Relaxed structures from a DFT study of the etch step (*GeH)(*Si)2Si(OH) + H2O(g) + H2O(g) → (*GeH)(*Si)Si(OH)2 + *SiH + H2O(g) (H2O breaking the Si-Si back bond, with a second H2O as the proton's relay) on Si0.5Ge0.5(100), with OH on each dimer's Si and H on its Ge, on alternate sides of the row

They can include metastable forms, forms that only their symmetry keeps from distorting, and reference structures, such as a clean host or a free molecule. Many lattices were held, and may come from another functional. Learned potentials proposed many of the starting structures, and made any amorphous part.

A slab (28 Ge, 26 H, 5 O and 28 Si atoms), relaxed in r2SCAN+rVV10 with the first 32 atoms held:
87
Lattice="11.0667 0 0 0 11.0667 0 0 0 27.5" pbc="T T F"
H 3.598 0.842 6.015
H 9.121 0.841 6.005
H 4.704 1.916 6.021
H 10.257 1.954 6.036
H 0.807 3.582 6.037
H 6.372 3.599 6.017
H 1.93 4.685 6.029
H 7.483 4.721 6.046
H 9.133 6.326 6.044
H 3.584 6.371 6
H 4.724 7.489 6.036
H 10.237 7.505 6.044
H 0.831 9.102 6.049
H 6.342 9.119 6.042
H 1.928 10.234 6.017
H 7.467 10.225 6.018
Ge 2.767 0 6.959
Ge 8.3 0 6.959
Si 0 2.767 6.959
Ge 5.533 2.767 6.959
Ge 2.767 5.533 6.959
Si 8.3 5.533 6.959
Si 0 8.3 6.959
Si 5.533 8.3 6.959
Si 1.383 1.383 8.343
Ge 6.917 1.383 8.343
Si 4.15 4.15 8.343
Ge 9.683 4.15 8.343
Si 1.383 6.917 8.343
Si 6.917 6.917 8.343
Ge 4.15 9.683 8.343
Ge 9.683 9.683 8.343
Si 2.729 2.801 9.665
Si 0.038 5.545 9.696
Ge 5.537 5.529 9.724
Ge 2.744 8.278 9.746
Si 8.259 8.304 9.701
Si 5.568 11.042 9.728
Ge 11.063 0.043 9.765
Ge 8.334 2.723 9.791
Ge 4.126 1.379 10.989
Ge 9.671 6.928 11.03
Si 6.937 4.145 11.06
Si 1.368 4.158 11.073
Si 1.381 9.697 11.072
Si 9.721 1.389 11.246
Ge 4.158 6.92 11.214
Ge 6.942 9.676 11.212
Ge 5.542 2.761 12.386
Si 8.274 5.525 12.356
Si 2.761 11.047 12.352
Si 0.041 2.828 12.499
Ge 11.057 8.355 12.45
Ge 2.731 5.463 12.585
Si 5.516 8.315 12.632
Ge 8.401 11.05 12.738
Si 1.471 1.393 13.698
Si 6.913 6.789 13.792
Si 4.046 9.758 13.848
Ge 9.624 4.203 13.86
Ge 1.305 6.924 13.923
Ge 6.816 1.41 13.973
Ge 4.19 4.047 13.959
Si 9.797 9.561 14.104
H 0.493 0.501 14.379
Si 4.962 0.421 15.139
Si 6.007 5.072 15.116
Si 10.485 6.044 15.117
Ge 8.679 7.697 15.094
Ge 3.214 2.153 15.153
Ge 7.744 3.324 15.169
Ge 2.385 8.694 15.218
Si 0.31 9.767 15.936
H 3.043 8.109 16.494
H 2.753 2.523 16.581
H 8.164 3.003 16.626
O 5.551 5.549 16.639
H 8.239 7.974 16.551
O 0.383 0.169 16.685
O 10.821 5.849 16.75
O 5.314 10.917 16.658
H 0.507 5.289 16.97
H 6.088 6.234 17.05
H 10.978 7.828 17.146
O 10.907 8.794 17.185
H 5.757 0.459 17.256
H 0.352 0.074 17.644
